MACE-MPA-0 (machine-learned potential) run on RbLiWO4 (rubidium lithium tungsten oxide) (I-4, no. 82) (remark: without LO-TO splitting) finished: highest phonon wavenumber at q = 0 (without LO–TO splitting) = 899 cm⁻¹
PET-OMat-S (machine-learned potential) run on Ir-Ni-Cu-Al compound IrNiCuAl (F-43m, no. 216) (remark: without LO-TO splitting) finished: highest phonon wavenumber at q = 0 (without LO–TO splitting) = 310 cm⁻¹
GGA-PBEsol run on Mg2Cd2HgTe5 (magnesium cadmium mercury telluride) (Imm2, no. 44) (remark: without LO-TO splitting) finished: highest phonon wavenumber at q = 0 (without LO–TO splitting) = 250 cm⁻¹
r²SCAN run on Fe-Ir-Al compound Fe4IrAl5 (P4/mmm, no. 123) (remark: doubtful: it relaxed to a cell whose proportions differ from the given one's by over 8%; without LO-TO splitting) finished: highest phonon wavenumber at q = 0 (without LO–TO splitting) = 423 cm⁻¹
SevenNet-l3i5 (machine-learned potential) run on Sc-Rh-Ni compound Sc4RhNi2 (R-3m, no. 166) (remark: without LO-TO splitting) finished: highest phonon wavenumber at q = 0 (without LO–TO splitting) = 236 cm⁻¹
GGA-PBEsol run on Zr4GeSi (P4/mcc, no. 124) (remark: without LO-TO splitting) finished: highest phonon wavenumber at q = 0 (without LO–TO splitting) = 334 cm⁻¹
GGA-PBEsol run on CsVCl6 (cesium vanadium chloride) (F-43m, no. 216) (remark: without LO-TO splitting) finished: highest phonon wavenumber at q = 0 (without LO–TO splitting) = 340 cm⁻¹
GGA-PBEsol run on CaLa2Ag6 (P6/mmm) (remark: without LO-TO splitting) finished: highest phonon wavenumber at q = 0 (without LO–TO splitting) = 168 cm⁻¹
GGA-PBEsol run on Pt-Au-Ag compound PtAu4Ag (Cmc2_1, no. 36) (remark: without LO-TO splitting) finished: highest phonon wavenumber at q = 0 (without LO–TO splitting) = 169 cm⁻¹
PET-OMat-S (machine-learned potential) run on Y6GaTe5 (yttrium gallium telluride) (C2/m, no. 12) (remark: without LO-TO splitting) finished: highest phonon wavenumber at q = 0 (without LO–TO splitting) = 199 cm⁻¹
GGA-PBEsol run on LaRhGe (I41md) (remark: without LO-TO splitting) finished: highest phonon wavenumber at q = 0 (without LO–TO splitting) = 263 cm⁻¹
EAM (force field) run on Zr-Ni-Cu compound ZrNi2Cu (I4/mmm, no. 139) (remark: without LO-TO splitting) finished: highest phonon wavenumber at q = 0 (without LO–TO splitting) = 299 cm⁻¹
GGA-PBEsol run on TiMnSb (titanium manganese antimonide) (P4/nmm, no. 129) (remark: without LO-TO splitting) finished: highest phonon wavenumber at q = 0 (without LO–TO splitting) = 309 cm⁻¹
PET-OMAD-S (machine-learned potential) run on In2PAs (Pca2_1, no. 29) (remark: without LO-TO splitting) finished: highest phonon wavenumber at q = 0 (without LO–TO splitting) = 320 cm⁻¹
PET-MAD-S 1.6 (machine-learned potential) run on SnGe4Se4Te (R3m, no. 160) (remark: without LO-TO splitting) finished: highest phonon wavenumber at q = 0 (without LO–TO splitting) = 213 cm⁻¹
PET-MAD-S 1.6+D3(BJ) (machine-learned potential) run on ZnCd4SeTe4 (I-4m2, no. 119) (remark: without LO-TO splitting) finished: highest phonon wavenumber at q = 0 (without LO–TO splitting) = 188 cm⁻¹
GGA-PBEsol run on RaWF6 (R-3m) (remark: doubtful: it relaxed to a cell whose proportions differ from the given one's by over 8%; without LO-TO splitting) finished: highest phonon wavenumber at q = 0 (without LO–TO splitting) = 613 cm⁻¹
PET-OMat-S (machine-learned potential) run on Ca2BiAs (calcium bismuth arsenide) (P4/mmm, no. 123) (remark: without LO-TO splitting) finished: highest phonon wavenumber at q = 0 (without LO–TO splitting) = 165 cm⁻¹
GGA-PBEsol run on FrRb2Br3 (francium rubidium bromide) (P-3m1, no. 164) (remark: without LO-TO splitting) finished: highest phonon wavenumber at q = 0 (without LO–TO splitting) = 105 cm⁻¹
GGA-PBEsol run on MgZrSe2 (magnesium zirconium selenide) (P6_3/mmc, no. 194) (remark: without LO-TO splitting) finished: highest phonon wavenumber at q = 0 (without LO–TO splitting) = 338 cm⁻¹
MACE-MPA-0 (machine-learned potential) run on IrRhNi2Al4 (R-3m) (remark: without LO-TO splitting) finished: highest phonon wavenumber at q = 0 (without LO–TO splitting) = 316 cm⁻¹
PET-OMAD-S (machine-learned potential) run on In2Au2Sn (P21/m) (remark: without LO-TO splitting) finished: highest phonon wavenumber at q = 0 (without LO–TO splitting) = 162 cm⁻¹
rVV10 run on Cr3CoTe8 (chromium cobalt telluride) (C2/m, no. 12) (remark: without LO-TO splitting) finished: highest phonon wavenumber at q = 0 (without LO–TO splitting) = 221 cm⁻¹
GGA-PBEsol run on Mn2ZnC (manganese zinc carbide) (R3m, no. 160) (remark: without LO-TO splitting) finished: highest phonon wavenumber at q = 0 (without LO–TO splitting) = 663 cm⁻¹